Relaxed structures from a DFT study of In on Hf's site near the interface of amorphous HfO2 on amorphous InGaZn4O7

They can include metastable forms and reference structures, such as a clean host or a free molecule. Learned potentials proposed many of the starting structures, and made any amorphous part.

A periodic cell (Ga11Hf39In12O157Zn44, charge -1), relaxed in HSE06:
263
Lattice="11 0 0 0 11 0 0 0 26.5684" pbc="T T T"
O 2.964 6.721 0.577
O 10.933 7.097 0.578
In 1.817 2.48 0.716
O 9.602 9.519 0.845
O 6.562 8.856 0.945
Zn 10.871 0.009 1.01
Zn 5.683 1.825 1.096
Zn 7.328 7.07 1.102
O 1.708 10.023 1.157
O 1.532 4.483 1.275
O 6.146 5.529 1.399
Zn 2.567 8.386 1.536
O 5.198 10.977 1.516
In 7.793 10.438 1.603
Zn 3.309 0.132 1.917
Zn 4.394 6.144 1.878
O 0.14 1.736 1.985
Zn 10.108 7.974 2.145
O 2.8 1.922 2.501
Zn 5.351 9.214 2.603
O 5.717 2.882 2.689
O 8.947 4.045 2.652
Zn 6.971 4.294 2.658
O 8.683 0.804 2.817
Ga 9.598 2.383 2.822
O 8.423 7.183 2.773
O 4.028 7.863 2.782
Zn 1.523 5.101 3.081
O 3.566 5.402 3.522
O 6.92 9.876 3.614
Zn 1.185 1.825 3.734
In 3.911 3.245 3.674
O 0.17 6.441 3.651
O 10.202 9.127 3.879
O 3.989 10.519 3.889
In 9.093 5.653 4.1
Zn 9.668 0.037 4.38
Zn 5.715 0.271 4.398
O 1.839 3.591 4.375
Zn 8.136 8.577 4.359
O 10.22 1.994 4.589
O 7.133 4.844 4.58
Ga 3.55 6.998 4.609
O 2.153 8.364 4.551
Ga 0.369 7.949 4.732
O 1.442 0.344 5.076
O 5.013 2.107 5.105
Ga 2.773 10.03 5.123
Zn 6.431 3.35 5.506
O 5.064 7.428 5.576
O 8.271 7.155 5.655
Zn 1.094 4.682 5.826
O 10.085 4.975 5.864
Zn 6.508 6.152 5.98
Zn 9.643 3.067 6.138
O 8.86 10.489 6.052
O 2.454 6.113 6.164
O 5.973 10.868 6.395
O 0.09 7.945 6.55
Ga 1.192 1.336 6.604
Zn 4.66 1.329 6.815
O 7.805 2.44 6.75
Zn 5.326 8.958 6.774
Ga 7.653 0.526 6.941
O 0.563 3.021 6.933
O 5.419 4.572 6.88
O 3.3 9.499 6.862
Zn 10.161 9.616 7.229
In 9.48 6.572 7.305
O 2.853 1.138 7.446
Zn 3.745 5.337 7.463
Zn 2.032 7.718 7.5
O 0.117 0.308 7.694
O 7.703 5.517 8.038
In 6.62 3.695 8.431
O 6.28 8.335 8.38
O 5.258 2.078 8.528
Ga 2.688 10.479 8.478
O 7.676 0.275 8.747
Zn 0.675 3.919 8.703
O 10.717 5.609 8.724
O 9.357 8.454 8.668
O 3.502 6.902 8.752
O 1.494 9.109 8.847
O 2.641 4.187 8.911
Zn 3.314 2.377 9.216
Ga 0.27 0.947 9.42
Zn 5.749 0.566 9.622
In 6.771 6.506 9.592
Zn 4.582 8.329 9.625
O 4.207 10.267 9.622
O 2.059 0.801 9.847
O 10.716 2.619 9.802
In 7.677 9.374 9.799
O 5.385 4.955 10.059
In 10.869 8.961 10.17
O 7.384 3.133 10.418
In 3.332 5.572 10.421
O 10.124 10.923 10.375
Zn 8.284 1.357 10.452
Ga 10.304 5.94 10.456
O 8.464 6.125 10.87
O 6.215 8.055 10.89
O 0.495 7.201 11.03
O 6.918 0.029 11.103
O 4.069 2.142 11.056
Zn 5.575 3.386 11.363
In 3.352 0.029 11.549
O 8.971 8.902 11.456
Zn 8.464 4.281 11.617
O 3.735 7.323 11.597
O 10.486 4.576 11.701
Zn 10.772 2.629 11.759
O 1.607 9.927 11.983
O 2.435 4.726 12.143
Zn 2.007 8.054 12.085
O 9.109 1.597 12.324
Zn 9.501 10.619 12.258
Zn 2.753 2.721 12.411
Zn 8.311 7.416 12.499
Ga 5.185 8.019 12.564
O 4.774 9.819 12.614
O 1.036 1.887 12.974
Zn 6.444 10.818 12.969
Zn 0.606 5.457 13.075
O 5.158 4.009 13.204
O 6.555 7.046 13.385
O 3.744 0.978 13.473
O 8.196 4.096 13.534
O 1.458 7.14 13.7
Zn 1.07 10.871 13.716
O 6.568 1.629 13.84
Zn 3.492 4.981 13.81
O 9.556 6.661 13.844
Ga 8.298 2.271 13.895
Zn 6.51 5.117 13.927
O 10.216 9.959 13.924
Zn 10.76 8.093 14.325
O 7.208 9.607 14.321
O 2.934 3.166 14.434
O 10.939 4.27 14.617
O 4.531 8.144 14.621
Zn 4.09 10.276 14.583
Hf 4.818 2.231 14.713
O 2.224 9.724 14.898
Hf 1.099 2.663 15.008
O 9.331 1.538 15.228
Hf 9.252 5.239 15.288
Hf 2.603 7.703 15.371
O 3.059 5.74 15.527
Hf 6.549 7.859 15.521
Hf 8.795 10.282 15.459
O 0.968 0.816 15.597
O 7.243 5.892 15.581
O 4.785 0.683 16.035
O 5.05 3.768 16.085
O 0.663 7.889 16.11
O 8.494 8.319 16.128
O 8.146 3.745 16.206
O 7.576 0.426 16.622
O 10.297 9.931 16.73
O 1.809 3.268 16.816
Hf 1.347 10.206 16.873
O 5.397 6.586 17.014
O 5.878 9.108 17.006
O 9.762 5.973 17.052
O 2.955 8.728 17.126
Hf 3.335 4.613 17.227
Hf 8.721 2.091 17.255
Hf 6.569 4.72 17.366
Hf 10.203 7.925 17.536
Hf 5.837 0.071 17.695
O 10.238 3.458 18.039
O 1.946 0.644 18.072
Hf 4.485 7.924 18.182
O 10.117 0.995 18.33
O 7.256 2.913 18.37
O 2.971 6.242 18.406
Hf 0.897 2.229 18.514
O 4.876 4.289 18.537
O 0.589 9.158 18.647
O 7.673 5.852 18.726
O 8.808 8.646 18.925
O 4.714 9.892 18.982
O 7.411 0.341 19.092
Hf 9.567 5.072 19.149
O 0.129 6.576 19.137
O 5.048 1.52 19.236
O 2.313 3.801 19.17
Hf 9.247 10.619 19.611
O 5.558 7.373 19.859
Hf 4.14 3.253 20.142
Hf 1.77 5.66 20.111
Hf 7.634 7.594 20.211
Hf 7.196 2.063 20.406
O 8.682 3.616 20.439
O 0.692 1.9 20.491
Hf 1.121 8.945 20.531
Hf 4.389 0.029 20.591
O 10.959 4.599 20.707
O 2.433 10.433 20.687
O 2.63 7.526 20.758
O 8.949 1.164 20.917
O 8.933 6.329 20.898
O 10.754 10.367 20.999
O 5.874 3.555 21.09
O 8.286 9.514 21.246
O 3.397 1.713 21.308
O 3.387 4.847 21.316
O 6.151 0.571 21.516
Hf 10.145 2.726 21.52
Hf 4.653 7.41 21.733
O 4.821 9.432 21.808
O 10.874 7.89 21.976
Hf 1.644 0.782 22.066
O 6.753 7.852 22.097
O 1.295 5.823 22.372
Hf 10.108 5.878 22.475
Hf 6.737 9.929 22.562
O 7.592 2.546 22.74
O 1.46 2.895 22.81
O 1.307 9.687 22.847
O 5.537 5.983 22.897
Hf 9.966 9.953 22.927
O 10.758 1.085 23.014
Hf 6.37 4.148 23.002
O 10.154 3.92 23.181
Hf 2.631 4.423 23.226
O 8.16 5.538 23.432
Hf 1.433 7.69 23.398
O 3.475 7.684 23.369
O 4.454 3.527 23.612
O 8.221 10.943 23.598
O 8.831 8.369 23.814
O 2.599 0.648 23.944
Hf 7.085 7.173 24.178
O 10.827 6.695 24.406
O 6.168 9.003 24.363
O 5.565 0.84 24.531
Hf 7.596 1.583 24.593
Hf 0.219 2.51 24.578
O 2.445 5.824 24.742
O 10.739 9.823 24.837
Hf 3.949 1.979 24.934
Zn 8.94 4.304 24.942
O 6.971 3.7 24.992
O 9.308 2.253 25.203
O 2.151 3.214 25.204
O 1.711 8.291 25.306
Hf 3.772 7.425 25.369
O 5.528 6.478 25.472
Hf 1.921 10.397 25.458
Hf 9.905 8.153 25.635
O 10.775 4.278 25.713
O 8.224 7.034 25.928
O 3.802 9.36 25.924
O 0.635 1.031 26
In 5.676 10.229 26.044
Zn 5.745 4.633 26.237
Hf 1.056 5.681 26.288
O 3.133 0.878 26.456
O 4.703 3.032 26.495
O 7.227 0.735 26.564

A periodic cell (Ga11Hf40In11O157Zn44), relaxed in r2SCAN:
263
Lattice="11 0 0 0 11 0 0 0 26.5684" pbc="T T T"
O 2.947 6.712 0.613
O 10.913 7.069 0.602
In 1.829 2.46 0.714
O 6.55 8.907 0.804
O 9.606 9.506 0.877
Zn 10.906 10.974 0.991
Zn 5.611 1.819 1.12
Zn 7.311 7.099 1.109
O 1.707 9.995 1.174
O 1.528 4.467 1.296
O 6.155 5.532 1.407
O 5.136 10.931 1.443
Zn 2.509 8.354 1.604
In 7.831 10.439 1.62
Zn 3.249 0.081 1.917
Zn 4.4 6.125 1.886
O 0.137 1.708 1.972
Zn 10.116 7.962 2.17
O 2.82 1.897 2.493
O 8.96 4.061 2.639
Zn 5.319 9.226 2.639
O 5.727 2.86 2.698
Zn 6.986 4.278 2.652
Ga 9.604 2.391 2.821
O 8.389 7.232 2.768
O 4.046 7.851 2.769
O 8.639 0.839 2.865
Zn 1.504 5.108 3.096
O 3.555 5.405 3.526
O 0.162 6.474 3.617
O 6.904 9.879 3.57
Zn 1.192 1.814 3.721
In 3.905 3.251 3.689
O 10.206 9.151 3.876
O 4.015 10.522 3.866
In 9.078 5.683 4.097
Zn 9.714 0.053 4.392
Zn 5.741 0.32 4.374
O 1.832 3.586 4.375
Zn 8.147 8.639 4.41
O 2.169 8.367 4.511
O 10.248 1.999 4.593
O 7.124 4.85 4.573
Ga 3.561 6.992 4.624
Ga 0.379 7.971 4.725
O 1.444 0.33 5.058
O 5.016 2.099 5.106
Ga 2.795 10.031 5.111
Zn 6.436 3.348 5.491
O 8.278 7.173 5.649
O 5.092 7.429 5.56
Zn 1.105 4.689 5.839
O 10.101 4.99 5.852
Zn 6.527 6.147 6.016
O 8.859 10.434 6.029
Zn 9.648 3.087 6.135
O 2.468 6.125 6.181
O 5.998 10.872 6.357
O 0.114 7.949 6.542
Ga 1.183 1.346 6.58
O 7.821 2.438 6.724
Zn 5.385 8.983 6.693
Zn 4.664 1.306 6.812
O 3.335 9.492 6.84
Ga 7.684 0.521 6.923
O 0.566 3.035 6.927
O 5.406 4.564 6.859
In 9.496 6.588 7.311
Zn 10.192 9.613 7.253
O 2.848 1.143 7.429
Zn 3.743 5.31 7.481
Zn 2.025 7.707 7.501
O 0.085 0.335 7.67
O 7.694 5.519 7.989
O 6.359 8.347 8.299
In 6.62 3.677 8.416
Ga 2.691 10.483 8.447
O 5.255 2.057 8.514
O 7.697 0.288 8.735
Zn 0.687 3.912 8.705
O 10.729 5.599 8.722
O 9.415 8.445 8.688
O 3.509 6.916 8.802
O 1.49 9.116 8.803
O 2.654 4.18 8.879
Zn 3.314 2.369 9.211
Ga 0.253 0.949 9.409
Zn 4.655 8.376 9.41
Zn 5.757 0.58 9.642
In 6.774 6.479 9.582
O 4.218 10.271 9.577
O 2.048 0.787 9.84
O 10.71 2.626 9.8
In 7.721 9.368 9.77
O 5.38 4.918 10.026
In 10.951 8.967 10.249
Zn 8.295 1.355 10.438
O 7.39 3.122 10.41
In 3.323 5.542 10.441
O 10.112 10.914 10.372
Ga 10.312 5.925 10.459
O 6.083 8.024 10.817
O 8.459 6.132 10.87
O 4.091 2.105 11.04
O 0.549 7.148 11.043
O 6.923 0.001 11.098
Zn 5.589 3.371 11.358
O 8.959 8.883 11.468
In 3.335 10.99 11.527
Zn 8.44 4.276 11.627
O 10.442 4.56 11.717
Zn 10.783 2.627 11.761
O 1.587 9.815 11.919
O 3.722 6.948 12.038
O 2.319 4.613 12.073
Zn 2.056 7.971 12.155
O 9.103 1.599 12.312
Zn 9.45 10.623 12.252
Zn 2.752 2.674 12.388
Zn 8.328 7.404 12.524
Ga 5.193 7.968 12.532
O 4.738 9.753 12.573
O 1.031 1.818 12.962
Zn 6.403 10.791 12.954
Zn 0.583 5.439 13.072
O 5.148 4.019 13.168
O 6.568 7.058 13.392
O 3.733 0.934 13.472
O 8.178 4.101 13.547
Zn 3.478 5.089 13.645
Zn 1.051 10.857 13.686
O 6.547 1.621 13.806
O 1.405 7.11 13.759
Ga 8.281 2.269 13.882
Zn 6.481 5.117 13.939
O 9.554 6.661 13.862
O 10.211 9.962 13.901
Zn 10.752 8.106 14.344
O 7.18 9.614 14.316
O 2.95 3.196 14.382
O 10.929 4.252 14.62
Zn 4.088 10.26 14.597
Hf 4.808 2.236 14.696
O 4.536 8.218 14.725
O 2.189 9.716 14.868
Hf 1.131 2.674 14.981
O 9.315 1.525 15.214
Hf 9.253 5.234 15.296
Hf 2.599 7.704 15.398
Hf 8.771 10.312 15.426
O 3.106 5.745 15.457
Hf 6.525 7.865 15.534
O 0.979 0.84 15.611
O 7.237 5.896 15.586
O 4.776 0.695 16.047
O 5.082 3.767 16.068
O 8.479 8.335 16.133
O 8.157 3.744 16.219
O 0.661 7.909 16.152
O 7.554 0.443 16.611
O 10.279 9.959 16.682
O 1.842 3.282 16.797
Hf 1.331 10.232 16.86
O 5.386 6.583 17.03
O 9.762 5.987 17.067
O 5.894 9.109 17.052
Hf 3.364 4.633 17.164
O 2.933 8.763 17.157
Hf 8.722 2.081 17.258
Hf 6.579 4.727 17.367
Hf 10.145 7.966 17.507
Hf 5.838 0.08 17.702
O 1.964 0.641 18.092
O 10.247 3.476 18.058
Hf 4.474 7.939 18.195
O 10.142 1 18.32
O 7.268 2.924 18.385
O 2.959 6.247 18.36
Hf 0.919 2.246 18.496
O 4.88 4.294 18.521
O 7.676 5.874 18.746
O 0.473 9.255 18.66
O 8.782 8.676 18.939
O 4.707 9.901 19.011
O 7.463 0.347 19.087
O 2.313 3.805 19.172
Hf 9.583 5.096 19.15
O 0.151 6.649 19.174
O 5.08 1.519 19.253
Hf 9.308 10.634 19.629
O 5.552 7.377 19.872
Hf 4.148 3.253 20.116
Hf 1.789 5.665 20.08
Hf 7.63 7.6 20.209
Hf 7.211 2.066 20.396
O 0.689 1.911 20.478
O 8.681 3.644 20.456
Hf 1.099 8.898 20.472
Hf 4.385 0.026 20.616
O 10.97 4.62 20.706
O 2.66 7.537 20.72
O 2.434 10.361 20.754
O 8.976 1.178 20.924
O 8.951 6.364 20.916
O 5.878 3.556 21.089
O 10.838 10.391 21.073
O 3.367 1.713 21.269
O 3.406 4.867 21.305
O 8.338 9.539 21.29
O 6.169 0.569 21.521
Hf 10.158 2.755 21.518
Hf 4.647 7.424 21.739
O 4.826 9.445 21.864
Hf 1.617 0.776 22.037
O 10.908 7.952 22.002
O 6.757 7.873 22.115
O 1.303 5.85 22.365
Hf 10.117 5.89 22.483
Hf 6.768 9.944 22.566
O 7.593 2.546 22.76
O 1.445 2.934 22.792
O 5.535 5.997 22.91
O 10.751 1.11 23.036
Hf 6.37 4.156 22.991
Hf 9.969 9.968 22.969
O 1.327 9.752 23.103
O 10.144 3.94 23.195
Hf 2.634 4.442 23.195
O 8.151 5.54 23.442
Hf 1.434 7.693 23.432
O 3.473 7.686 23.394
O 4.461 3.528 23.598
O 8.224 10.961 23.628
O 8.83 8.357 23.823
O 2.629 0.72 23.886
Hf 7.09 7.166 24.179
O 10.816 6.689 24.408
O 6.228 9.058 24.451
O 5.551 0.785 24.584
Hf 7.606 1.611 24.609
Hf 0.218 2.531 24.575
O 2.437 5.811 24.754
Hf 3.93 2.005 24.923
O 10.662 9.849 24.92
O 6.958 3.704 25.008
Zn 8.928 4.33 24.965
O 9.309 2.25 25.234
O 2.147 3.214 25.213
Hf 1.869 10.394 25.314
Hf 3.743 7.382 25.4
O 1.673 8.269 25.356
O 5.518 6.486 25.483
O 10.755 4.279 25.73
Hf 9.897 8.133 25.66
O 3.825 9.368 25.849
O 8.213 7.008 25.94
O 0.656 1.019 25.972
Hf 5.625 10.243 26.028
Zn 5.745 4.635 26.254
Hf 1.046 5.666 26.316
O 3.16 0.825 26.4
O 4.676 3.046 26.514
O 7.17 0.697 26.563
